DFT results

When the band of the Si-O stretch of OH bonded to Si (mixed with the motion of the slab's own bonds; the higher in wavenumber of 2 such; one mode per cell) at the reacting site after the step O-HfCl3* + H2O2 → O-HfCl2(OOH)* + HCl (earlier: HfCl4 binds at O-H and loses Cl as HCl) on α-cristobalite SiO2(101) with 4.9 single silanols per nm² (1.6 nm² cell) is calculated with r2SCAN+rVV10 (remark: not checked against measurements; the product may have lower forms), the infrared intensity (per cell, field normal to the surface) is 7.5 km/mol.